{"compound": "C2FSc4", "space_group": "R-3m, #166", "system": "(11-20) facet, 6.6 Å film", "method": "r2SCAN", "electron work function [eV]": 3.1}